Task: estimate the OFR2 result for VMgN$_{2}$ in #194.
Answer: ΔH$_{f}$ -1.19 eV/atom

Q: What does SOGGA give for Al (aluminum) in #191?
A: The average DOS within approximately ±0.2 eV of the Fermi level is 0.501 states/eV per atom.

Task: estimate the r2SCAN+D3(BJ) result for C9H5N in P-1.
Answer: distance from nitrogen to the furthest atom in its first coordination sphere 1.337 Å

Task: estimate the LDA result for SnGe$_{4}$Te$_{5}$ in #8 (uniaxial strain ε = -2% along [100]) (remark: doubtful).
Answer: electron band mass 0.14 mₑ